Computed values

Task: estimate the rev-vdW-DF2 result for the reaction Mo((CH3)3CN)(N(CH3)2)2* → Mo(N(CH3)2)2* + (CH3)3CN* on Mo/Si-terminated tetragonal MoSi2(110).
Answer: Mo-N bond length in the transition state (breaking bond) 2.83 Å, TS imaginary mode frequency with a frozen slab (absolute value) 123 cm⁻¹, net adsorbate charge at the transition state from Bader analysis -1.08 e and ZPE correction to Ea,fwd -0.04 eV